[DFT (r2SCAN)] Ba3AlO (Pm-3m): calculated band gap = 0.00 eV
[hybrid DFT (HSE06)] Ca3Ga2O6 (I4/mmm): calculated least direct gap = 4.18 eV, calculated band gap with spin-orbit coupling = 3.29 eV, density = 4.38 g/cm³, energy above competing phases = 86 meV/atom
[DFT (r2SCAN)] HfTi2N4 (Cmcm), Nb in dilute solid solution: heat of solution of Nb = -3.55 eV, heat of solution of Nb at saturation = -0.66 eV, change of volume by one atom of Nb = 2.7 Å³
[r2SCAN+rVV10] NaBa2ReO6 (Fm-3m), (111) surface (remark: about 1.9 eV more on a face of like energy): semilocal electron affinity = 1.67 eV, semilocal ionisation energy = 4.00 eV
[DFT (r2SCAN)] ScHf5N4 (C2/m), W in dilute solid solution: heat of solution of W = 1.82 eV, heat of solution of W at saturation = 2.01 eV, change of volume by one atom of W = -6.0 Å³
[r2SCAN+rVV10] PtCd2In (P6_3/mmc): net magnetic moment = 0.00 μB per atom
[DFT (r2SCAN)] (2 1 0)-oriented Sr6PbO8 surface (Fm-3m): surface energy = 0.97 J/m²
[r2SCAN+U] Ra7Ca2Mn3V2O20 (R-3m): calculated least direct gap = 2.40 eV